Calculated properties

With HSE, we obtain for a nanosheet of Sc2CF2 a calculated widest DOS gap near the Fermi level EF of 1.885 eV and a calculated occupied-unoccupied gap of 1.885 eV.

Calculations on Tl4ZrTe4 [C2/m] with GGA-PBEsol yield an incompressibility of 21 GPa.